{"formula": "a-HfO2 with a surface OH coverage of 6.7 per nm²", "case": "reaction O-H* + LaCp3 → O-La(C5H5)2* + CpH (LaCp3 = tris(cyclopentadienyl)lanthanum) at a full inhibitor layer of aniline (bound by aniline + OH* → C6H6N* + H2O; 4.2 per nm²), less one molecule per cell,, 1.19 nm² supercell", "xc": "HSE06-D3(BJ)//r²SCAN+rVV10", "remark": "not checked against measurements; a surface atom is drawn up, over an unknown barrier; one patch of a glass that a learned potential made", "reaction energy with the products still adsorbed, referenced to the separated reactants [eV]": 0.60, "E(separated products) − E(separated reactants) [eV]": 0.29}